Simulation summary

amorphous HfO2 film on amorphous InGaZnO4, Ga atom (bonded to 5 O at 1.88 to 2.05 Å; 2.4 Å from the defect's centre; 2.6 Å into the amorphous InGaZnO4 from the interface) at an O vacancy (charge +2; 0.9 Å into the amorphous InGaZnO4 from the interface) in a stack; HSE06 ΔSCF (remark: atoms' shifts narrowly missed their lab check; one small model of the interface; includes a wider rearrangement of the stack); core-level Ga 2p binding-energy shift (relative to the same atom without the defect): 0.62 eV